First-principles data

| Compound | Case | Theory | Remark | Result |
|---|---|---|---|---|
| Mo(CO)₆* dissociation into Mo(CO)₅* and CO* on O-precovered Mo(321) (10.8 O/nm²) | 1.67 nm² cell | rev-vdW-DF2 | this method missed its lab check on clean surfaces' barriers; an adsorbed state may be short-lived; the layer rearranges into a higher form than its reference, and a lower one may exist | Ea from the adsorbed reactant 0.19 eV |
| uncharged 180° domain wall in an NbOI2-type monolayer of NbOClI (Cl and I on alternate bridges, with the metals paired across Cl) | started between two pairs of chains, two walls per 4 cells | DFT-PBEsol | not checked against measurements; the wall may be at a saddle, and functionals differ widely | domain-wall energy per unit length (negative when stripes are favoured) -0.03 meV/Å; wall width from the steepest gradient between rows 4.4 Å; maximum polar displacement within a domain as a fraction of the single-domain value 0.99 |
| bare Ru(0001) surface | band of the rock of CH3 bonded to N (the 2nd highest in wavenumber of 3 such; one mode per cell) at the reacting site before the step NMe2* → MeN=CH2* + H* (earlier: NMe2 is adsorbed alone), 1.0 nm² cell | r2SCAN+rVV10 | not checked against measurements | absolute IR intensity A per cell (E-field perpendicular to the surface) 0.0 km/mol |
| underdense amorphous InGaZnO₄ of density 5.24 g/cm³ | metal with a share of the trapped electrons at interstitial H (charge -1; with two electrons trapped on metals) | r2SCAN ΔSCF | not checked against measurements; a learned potential made the glass; without the cell's charged background, about 0.2 eV higher per unit of positive charge; some sites may ionize in a larger cell; most sites include a lasting rearrangement of the glass; most sites are probably less stable than at charge +1 | average Zn 2p chemical shift at 5 zinc sites from the mean zinc binding energy in the defect-free film 0.16 eV; Zn 2p BE shift vs. the defect-free film's Zn mean (lowest of 5 Zn sites) -0.19 eV; Eb(Zn 2p, highest of 5 Zn sites) − Eb(Zn 2p, defect-free film mean) 0.64 eV |